Simulation summary

At the r2SCAN with a full core hole level, an O atom (neighbours In at 2.07 Å (which has 5 O), Zn at 2.12 Å (4 O), In at 2.21 Å (6 O), In at 2.55 Å (5 O); 2.93 Å from the defect) at an O vacancy (charge +2; the missing O was bonded to 3 In; nearest metals In at 1.9 Å, In at 2.1 Å, In at 2.6 Å, Zn at 2.9 Å and Zn at 3.3 Å) in amorphous In-Zn oxide (In:Zn = 1:1) (1 eV broadening, energy scale calibrated to ZnO's measured peak) (remark: not checked against measurements; a learned potential made the glass) shows an O K-edge σ$_{abs}$ at peak 1 of 2 of 0.99 Mb and an O K-edge XANES peak height (absolute cross section, 2nd of 2 peaks) of 0.98 Mb.
At the rev-vdW-DF2 + harmonic transition-state theory level, inward diffusion of C at the Pd(100) surface (1.6 C atoms/nm², from its most stable site up to 2.15 Å deep to that 2.15 to 4.3 Å deep) shows a base-10 logarithm of the rate constant in s⁻¹ at 200 °C of -0.9, a base-10 logarithm of the rate constant in s⁻¹ at 300 °C of 1.5 and a base-10 logarithm of the rate constant in s⁻¹ at 400 °C of 3.2.
At the harmonic transition-state theory on rev-vdW-DF2 level, the reaction NHN* → NH* + N* on Ir(211) (remark: this method missed its lab check on barriers) shows a log10 of the forward rate coefficient in s⁻¹ at 200 °C of 6.3, a log10 of the forward rate coefficient in s⁻¹ at 300 °C of 7.4, a log10 of the forward rate coefficient in s⁻¹ at 400 °C of 8.1 and a log10 of the backward rate constant in site⁻¹ s⁻¹ at 300 °C and unit coverages of -2.8.
At the r2SCAN+rVV10//rev-vdW-DF2 level, the reaction CH2NH* → CHNH* + H* on Mo(111) (remark: the same calculation in rev-vdW-DF2 missed its lab check) shows a forward activation barrier from the adsorbed reactant of 0.57 eV and a transition-state level on the energy profile, with the gas-phase reactant as zero of -2.05 eV.
According to DD-RSH-CAM, Pt on Ga's site in β-Ga2O3 in C2/m (on the 4i site with 6 O neighbours at a mean 2.00 Å) (remark: a lower state may be missing; the carriers may be the host's own; a charge may not be stable; a further charge may be stable) has a most positive stable charge of 3 e.
According to DD-RSH-CAM, interstitial Pt in Si2ON2 in Cmc21 has a d$_{NN}$(Pt–N) at q = +2 of 2.06 Å, a d$_{NN}$(Pt–N) at q = +1 of 2.29 Å, a d$_{NN}$(Pt–N) at q = 0 of 2.24 Å, a d$_{NN}$(Pt–Si) at q = -2 of 2.39 Å and a d$_{NN}$(Pt–Si) at q = -4 of 2.41 Å.
According to DFT (r2SCAN), P on Si's site next to Zr on Si's site in alpha-quartz SiO2 in P3221 (charge +1) (remark: such values missed their lab check) has an initial-state O 1s core-level shift ΔE$_{B}$ with respect to the perfect crystal for the atom at 0.6 Å from the defect centre of 1.82 eV, an initial-state O 1s core-level shift ΔE$_{B}$ with respect to the perfect crystal for the atom at 2.3 Å from the defect centre of 2.28 eV, an oxygen 1s initial-state core-level shift (CLS) in binding energy with respect to the pristine crystal, for the one atom with the lower value among 2 inequivalent types 2.6 Å from the center of the defect of 0.56 eV, an O 1s BE(defective) − BE(pristine), initial state only, single atom, higher-valued of 2 kinds of site at 2.6 Å from the defect centre of 2.31 eV, an oxygen 1s initial-state core-level shift (CLS) in binding energy with respect to the pristine crystal, for the one atom with the lower value among 2 inequivalent types 2.9 Å from the center of the defect of 0.53 eV and an O 1s BE(defective) − BE(pristine), initial state only, single atom, higher-valued of 2 kinds of site at 2.9 Å from the defect centre of 2.23 eV.
At the harmonic transition-state theory on rev-vdW-DF2 level, the reaction Ru(C6H6)(chd)* + O* → Ru(chd)* + cyclo[CH(O)CHCHCHCHCH]* on Ru(0001) (chd: 1,3-cyclohexadiene) (remark: this method missed its lab check on barriers; the path may rise further; only an estimate, as no saddle converged) shows a log10 of the forward rate constant in site⁻¹ s⁻¹ at 200 °C and unit coverages of 0.4, a log10 of the forward rate constant in site⁻¹ s⁻¹ at 300 °C and unit coverages of 2.5, a log10 of the forward rate constant in site⁻¹ s⁻¹ at 400 °C and unit coverages of 4.0 and a log10 of the backward rate constant in site⁻¹ s⁻¹ at 300 °C and unit coverages of -7.0.
According to DFT (LDA), polar orthorhombic HfO$_{2}$ (space group Pca2_1) with 12.5% of the cations replaced by Gd and 12.5% by Ta (zero stress, single Hf$_{24}$Gd$_{4}$Ta$_{4}$O$_{64}$ SQS, single domain, axis 1 ∥ long axis, axis 3 ∥ P (fluorite reference)) (remark: not checked against measurements) has a 33 component of the piezoelectric stress tensor e of -1.72 C m⁻², a 31 component of the piezoelectric stress tensor e of -1.44 C m⁻², a 32 component of the piezoelectric stress tensor e of -1.42 C m⁻², a 15 component of the piezoelectric stress tensor e of -0.17 C m⁻² and a 24 component of the piezoelectric stress tensor e of 0.80 C m⁻².
According to DFT (LDA), polar orthorhombic (Pca21) Hf0.5Zr0.5O2 with B on 6.25% of the cation sites and compensating vacancies on 1.56% of the O sites (stress-free, one quasi-random Hf15Zr15B2O63 cell) has an orientationally averaged static dielectric constant, clamped cell of 22.7, a static relative permittivity ε$_{r}$ along the long axis a at constant strain of 19.0, a static dielectric constant along b at fixed strain of 23.7 and a polar-axis (c) static dielectric constant, strain-clamped of 25.3.
According to ωB97M-V//ωB97X-D3(BJ), the gas-phase ion-pair formation e⁻ + SbH → Sb⁺ + H⁻ + e⁻ (remark: not checked against measurements; an atom's spin-orbit lowering may be too small) has a thermochemical threshold E$_{th}$(0 K) of 10.34 eV.
According to rev-vdW-DF2, hafnium(III) bromide in P6$_{3}$/mcm (remark: has imaginary modes; open d shells are described poorly without a U) has a shortest Br-Hf interatomic distance of 2.679 Å and a nearest-neighbour Hf-Hf distance of 3.052 Å.
At the hybrid DFT (HSE06) level, interstitial H at the interfaces of SiO$_{2}$ with both polar surfaces of 4H-SiC (2.0 Å into the amorphous SiO2 from interface 2, the C face, (000-1), of 4H-SiC against SiO2, bonded to 1 O at charge +1, bonded to 1 C at charge -1) (remark: one site in one model; a metastable level; the H stays a proton, with its electrons on the stack's own atoms; its depth differs with its charge; this method missed its lab check; includes rebonding) shows a vertical charge transition level (charge 0 to -1) above the valence-band maximum of 4H-SiC of 2.93 eV, a lattice relaxation energy following the vertical 0 → -1 transition of 1.61 eV and a mass-weighted structural difference between the equilibrium geometries in charge states 0 and -1 of 5.7 amu^½ Å.
According to r2SCAN molecular dynamics, the recoil ejection of Cl from the surface of initially clean TiN(100) with 2.8 Cl atoms added per nm² (single trajectory, topmost Cl bonded to 1 surface Ti atom and given 4.378 eV of kinetic energy along the outward normal, 0.71 nm² supercell, T = 0 K) (remark: the fragment may still share charge with the slab where its flight was stopped) has a displacement of Cl along the outward surface normal after 10.63 fs of 0.50 Å, a displacement of Cl along the outward surface normal after 23.5 fs of 1.04 Å, a displacement of Cl along the outward surface normal after 38.79 fs of 1.57 Å, a displacement of Cl along the outward surface normal after 55.63 fs of 2.07 Å and a displacement of Cl along the outward surface normal after 72.47 fs of 2.52 Å.
According to r2SCAN+rVV10, the etch step (*Si)3SiBr + HBr(g) → (*Si)2SiBr2 + *SiH (HBr breaking the Si-Si back bond) on Si(111) with every top Si atom bearing a single Br (lateral cell area of 1.15 nm²) has a bond distance of the new Si–Br bond in the final state of 2.20 Å and a bond distance of the new Si–H bond in the final state of 1.50 Å.
At the r2SCAN on HSE06 geometries level, a Ga antisite on the N site in gallium mononitride (charge 0, spin 1, about C3v symmetry, nucleus: Ga with 4 N at 1.93 to 1.96 Å, 4.98 Å from the atom with the most spin, mean of 6 alike) shows a nuclear quadrupole coupling constant (NQCC) of gallium-69 of -5.66 MHz and a Voronoi spin population of the atom of 0.009 electrons.